First-principles data

When GaAlAs2 (P3m1) is calculated with MACE-MPA-0 (machine-learned potential), the average volume per atom is 23.6 Å³/atom. When Sn2HgSe3 (P-3m1) is calculated with PET-OMat-S (machine-learned potential), the Hill-averaged shear modulus G_H is 5.96 GPa, the Young's modulus (Voigt–Reuss–Hill average) is 16.93 GPa, the elastic tensor component C11 is 51.65 GPa, the elastic tensor component C12 is 29.09 GPa, the elastic tensor component C13 is 27.42 GPa and the elastic tensor component C33 is 49.74 GPa. When SnSi2O6 (C222) (biaxial ε_∥ = +4.5%, (001) plane) is calculated with PBEsol, the computed band gap E_g is 3.18 eV. When LaAgOTe (P3m1) is calculated with MACE-MPA-0 (machine-learned potential), the average volume per atom is 25.9 Å³/atom. When ZrGeSi (C2/c) (-3.6% [001] uniaxial strain, lateral dimensions fixed) is calculated with PBEsol, the mean distance to the closest neighbouring atom is 2.623 Å, the minimum first-shell distance around Ge is 2.599 Å and the maximum first-shell bond length around germanium is 3.440 Å. When Hf4Sn2SiGeO16 (P-4m2) (+1.6% uniaxial strain along [110]) is calculated with r²SCAN, the computed band gap E_g is 3.85 eV. When ordered Fe2As0.5P0.5 (P4mm) is calculated with PBEsol, the heat of formation is -0.32 eV atom⁻¹. When Sr2TiZrO6 (P4/mmm) (on the lattice of Sr2HfZrO6) is calculated with r²SCAN (remark: doubtful), the conduction-band effective mass is 0.78 m_0. We ran PET-OMat-S (machine-learned potential) on ordered Ta0.25Nb0.75Co2 (R3m) and found that its elastic tensor component C44 is 105.5 GPa, its Voigt-Reuss-Hill Poisson ratio ν_VRH is 0.269, its polycrystalline longitudinal sound velocity is 5.921 km/s, its aggregate shear-wave velocity V_S is 3.330 km/s and its Debye temperature Θ_D from the average sound velocity is 473.5 K. When HgZnSeTe (R3m) (-3% [0001] uniaxial strain, lateral dimensions fixed) is calculated with Stillinger-Weber (force field), the lowest optical-branch frequency at the BZ center (negative for an imaginary mode) is 56.77 cm⁻¹. When CdZn4S3Se2 (R3m) is calculated with PBEsol, the elastic tensor component C13 is 43.52 GPa, the elastic tensor component C33 is 127.6 GPa, the elastic tensor component C44 is 22.69 GPa, the Voigt-Reuss-Hill Poisson ratio ν_VRH is 0.325, the polycrystalline longitudinal sound velocity is 4.645 km/s and the aggregate shear-wave velocity V_S is 2.366 km/s. When FeNi (Pm-3m) (on the lattice of FePd) is calculated with PBEsol, the net magnetic moment μ is 1.86 Bohr magnetons per atom. Experiment gives unstrained Fe0.5Ni0.5 (alloy, Fm-3m) a saturation moment per atom of 1.56 μB (single crystal, 300 K, disordered, volume magnetization). When Fe4WTeO12 (Cmmm) is calculated with PBEsol, the net magnetic moment μ is 0.26 Bohr magnetons per atom. When an isolated sheet of platinum disulphide (keeping the PtSe2 lattice) is calculated with HSE06, the computed band gap E_g is 2.11 eV. We ran HSE06 on Li2PbWO6 (P4/m) and found that its computed band gap E_g is 1.49 eV. When K3TaSb2O9 (P-3m1) is calculated with MACE-MPA-0+D3(BJ) (machine-learned potential), the bulk elastic modulus is 158 GPa.